Calculated properties

As2 Co1 Zr6 (space group P-62m, no. 189), r2SCAN structure
functional: r²SCAN + spin-orbit coupling + Boltzmann transport with a constant mean free path
remark: not checked against measurements
orbital magnetoresistance with the field perpendicular to the current (three-axis average, field × mean free path = 100 T nm): 1.3 %
orbital magnetoresistance with the field perpendicular to the current (three-axis average, field × mean free path = 1000 T nm): 40 %
longitudinal orbital MR (three-axis average, field × mean free path = 100 T nm): 0.77 %
longitudinal orbital MR (three-axis average, field × mean free path = 1000 T nm): 21 %

Ga2 Mg1 Sc2 (space group P4/mbm, no. 127), r2SCAN structure
functional: PBEsol + Boltzmann transport with a constant mean free path
remark: not checked against measurements
orbital magnetoresistance with the field perpendicular to the current (three-axis average, field × mean free path = 100 T nm): 2.3 %
orbital magnetoresistance with the field perpendicular to the current (three-axis average, field × mean free path = 1000 T nm): 46 %
longitudinal orbital MR (three-axis average, field × mean free path = 100 T nm): 1.4 %
longitudinal orbital MR (three-axis average, field × mean free path = 1000 T nm): 24 %

Td-TaIrTe4, r2SCAN structure, axes a < b < c
functional: HSE06 + Boltzmann transport with a constant mean free path
remark: not checked against measurements; without dispersion, so weakly bound layers or chains may lie too far apart; its Fermi surface is small, so slight doping could change this greatly; this method found a gap on its coarse mesh, which may be false
orbital magnetoresistance with the field perpendicular to the current (three-axis average, field × mean free path = 100 T nm): 12 %
orbital magnetoresistance with the field perpendicular to the current (three-axis average, field × mean free path = 1000 T nm): 230 %
longitudinal orbital MR (three-axis average, field × mean free path = 100 T nm): 6.8 %
longitudinal orbital MR (three-axis average, field × mean free path = 1000 T nm): 32 %

Hf1 Sn1 (space group P213, no. 198), r2SCAN structure
functional: PBEsol + Boltzmann transport with a constant mean free path
remark: not checked against measurements; the lattice has imaginary phonons at 295 K in one or more functionals
orbital magnetoresistance with the field perpendicular to the current (three-axis average, field × mean free path = 100 T nm): 0.82 %
orbital magnetoresistance with the field perpendicular to the current (three-axis average, field × mean free path = 1000 T nm): 37 %
longitudinal orbital MR (three-axis average, field × mean free path = 100 T nm): 0.52 %
longitudinal orbital MR (three-axis average, field × mean free path = 1000 T nm): 18 %

Ti2AlC MAX phase, r2SCAN structure
functional: LAK + Boltzmann transport with a constant mean free path
remark: not checked against measurements
orbital magnetoresistance with the field perpendicular to the current (three-axis average, field × mean free path = 100 T nm): 1.1 %
orbital magnetoresistance with the field perpendicular to the current (three-axis average, field × mean free path = 1000 T nm): 32 %
longitudinal orbital MR (three-axis average, field × mean free path = 100 T nm): 0.36 %
longitudinal orbital MR (three-axis average, field × mean free path = 1000 T nm): 6.5 %

Ba3 Pb5 (space group Cmcm, no. 63), r2SCAN structure, axes b < a < c
functional: PBEsol + Boltzmann transport with a constant mean free path
remark: not checked against measurements
orbital magnetoresistance with the field perpendicular to the current (three-axis average, field × mean free path = 100 T nm): 3.3 %
orbital magnetoresistance with the field perpendicular to the current (three-axis average, field × mean free path = 1000 T nm): 86 %
longitudinal orbital MR (three-axis average, field × mean free path = 100 T nm): 2.1 %
longitudinal orbital MR (three-axis average, field × mean free path = 1000 T nm): 34 %

C54 TiGe2 (space group Fddd), r2SCAN structure, axes a < b < c
functional: HSE06 + Boltzmann transport with a constant mean free path
remark: not checked against measurements
orbital magnetoresistance with the field perpendicular to the current (three-axis average, field × mean free path = 100 T nm): 0.69 %
orbital magnetoresistance with the field perpendicular to the current (three-axis average, field × mean free path = 1000 T nm): 26 %
longitudinal orbital MR (three-axis average, field × mean free path = 100 T nm): 0.30 %
longitudinal orbital MR (three-axis average, field × mean free path = 1000 T nm): 10 %

B2 Ir2 Zn1 (space group I4/mmm, no. 139), r2SCAN structure
functional: r²SCAN + Boltzmann transport with a constant mean free path
remark: not checked against measurements
orbital magnetoresistance with the field perpendicular to the current (three-axis average, field × mean free path = 100 T nm): 3.4 %
orbital magnetoresistance with the field perpendicular to the current (three-axis average, field × mean free path = 1000 T nm): 97 %
longitudinal orbital MR (three-axis average, field × mean free path = 100 T nm): 1.5 %
longitudinal orbital MR (three-axis average, field × mean free path = 1000 T nm): 18 %

Hf6NiSb2 (space group P-62m), r2SCAN structure
functional: r²SCAN + Boltzmann transport with a constant mean free path
remark: not checked against measurements
orbital magnetoresistance with the field perpendicular to the current (three-axis average, field × mean free path = 100 T nm): 1.0 %
orbital magnetoresistance with the field perpendicular to the current (three-axis average, field × mean free path = 1000 T nm): 36 %
longitudinal orbital MR (three-axis average, field × mean free path = 100 T nm): 0.48 %
longitudinal orbital MR (three-axis average, field × mean free path = 1000 T nm): 20 %

Ba5 Ga5 Pb1 (space group P-6m2, no. 187), r2SCAN structure
functional: r²SCAN + spin-orbit coupling + Boltzmann transport with a constant mean free path
remark: not checked against measurements
orbital magnetoresistance with the field perpendicular to the current (three-axis average, field × mean free path = 100 T nm): 1.4 %
orbital magnetoresistance with the field perpendicular to the current (three-axis average, field × mean free path = 1000 T nm): 42 %
longitudinal orbital MR (three-axis average, field × mean free path = 100 T nm): 0.50 %
longitudinal orbital MR (three-axis average, field × mean free path = 1000 T nm): 10 %

La1 Pt1 Si2 (space group Cmcm, no. 63), r2SCAN structure, axes c < a < b
functional: LAK + Boltzmann transport with a constant mean free path
remark: not checked against measurements
orbital magnetoresistance with the field perpendicular to the current (three-axis average, field × mean free path = 100 T nm): 2.1 %
orbital magnetoresistance with the field perpendicular to the current (three-axis average, field × mean free path = 1000 T nm): 44 %
longitudinal orbital MR (three-axis average, field × mean free path = 100 T nm): 0.81 %
longitudinal orbital MR (three-axis average, field × mean free path = 1000 T nm): 14 %

Ag2 In1 La1 (space group Fm-3m, no. 225), r2SCAN structure
functional: HSE06 + Boltzmann transport with a constant mean free path
remark: not checked against measurements; the lattice has imaginary phonons at 295 K in one or more functionals
orbital magnetoresistance with the field perpendicular to the current (three-axis average, field × mean free path = 100 T nm): 1.7 %
orbital magnetoresistance with the field perpendicular to the current (three-axis average, field × mean free path = 1000 T nm): 67 %
longitudinal orbital MR (three-axis average, field × mean free path = 100 T nm): 0.52 %
longitudinal orbital MR (three-axis average, field × mean free path = 1000 T nm): 11 %